{"formula": "monoclinic NiZnGa₄(100)", "sg": "C2/m", "case": "10.0 Å thick film", "xc": "DFT (PBEsol)", "work function φ [eV]": 4.30}
{"formula": "TaAl3", "case": "(100) film, about 8 Å thick, with Pd for the outermost Al", "xc": "PBEsol+SOC", "work function φ [eV]": 4.64}
{"formula": "orthorhombic Hf₂Zr₃C₂N₃(010)", "sg": "Immm", "case": "6.8 Å thick film", "xc": "DFT (PBE)", "work function φ [eV]": 2.44}
{"formula": "hexagonal TaNbC₂(112̄0)", "sg": "P6̄m2", "case": "3.7 Å thick film", "xc": "RPBE", "work function φ [eV]": 3.73}
{"formula": "orthorhombic Ni₂GeSi(010)", "sg": "Pmc2₁", "case": "5.7 Å thick film", "xc": "r²SCAN+rVV10", "work function φ [eV]": 4.51}
{"formula": "MnP-type CrP(100)", "sg": "Pnma", "case": "5.3 Å thick film", "xc": "optB88-vdW", "remark": "doubtful", "work function φ [eV]": 5.09}
{"formula": "ThCd3", "sg": "P63/mmc", "case": "(0001) surface, 9.8 Å film", "xc": "r²SCAN+SOC", "work function φ [eV]": 3.55}
{"formula": "rhombohedral ScSbSeTe₂", "sg": "R3m", "case": "2D sheet, 3-layer slab", "xc": "PBE+D3(BJ)", "remark": "doubtful", "work function φ [eV]": 3.29}
{"formula": "NbN", "case": "(11-20) film, about 7 Å thick, with V for the outermost Nb", "xc": "optB86b-vdW", "work function φ [eV]": 4.31}
{"formula": "rhombohedral ZrNbC₂(101̄0)", "sg": "R3̄m", "case": "5.6 Å thick film", "xc": "DFT (PBEsol)", "work function φ [eV]": 3.92}
{"formula": "ReSTe", "sg": "F-43m", "case": "(001) surface, 15.1 Å film", "xc": "DFT (PBEsol)", "work function φ [eV]": 4.77}
{"formula": "tetragonal FeCoO₂(110)", "sg": "P4/mmm", "case": "6.3 Å thick film", "xc": "DFT (PBEsol)", "remark": "not the ground state", "work function φ [eV]": 3.95}